First-principles data

* Cl$_{2}$LiO$_{4}$Sb$_{3}$ (110) surface [Amm2], 7.5 Å thick film: HISS electron affinity 3.0 eV
* L12 Ni$_{3}$Sn, zirconium at the nickel position (Zr$_{\mathrm{Ni}}$), site fraction 1/24: mBEEF (remark: doubtful: it includes the strain energy of another functional's geometry) substitution energy 0.2 eV
* CuRb$_{2}$S$_{4}$Ta [Fddd], neutral sulfur vacancy (V$_{\mathrm{S}}$), calculated in a cell of 32 atoms: r2SCAN mean outward shift of the defect site's first shell of neighbours -0.077 Å, largest shift of a host atom 0.592 Å
* Mg3Zn2 [Immm], (100) surface, 6.6 Å film: HSE03 work function 3.9 eV
* Se$_{2}$SnTe$_{2}$Ti [P2/m], sheet, 2-layer: r2SCAN+D3(BJ) mean distance to the nearest neighbour 2.681 Å, height between the outermost atoms 10.13 Å, mean spacing of the layers 6.508 Å
* BaSr5Mg4 [P4/mmm], neutral Sr vacancy (site 1 of 3), 40-atom cell: r2SCAN density of states within about 0.4 eV of the Fermi level 1.034 states/eV per atom
* ScInS2 [P63/mmc], (11-20) surface, 5.5 Å film: HSE06 ionization potential 4.6 eV
* Co$_{3}$Fe [I4/mmm], neutral iron vacancy (V$_{\mathrm{Fe}}$), 32-atom simulation cell, Co-rich chemical potentials: r2SCAN formation energy 2.0 eV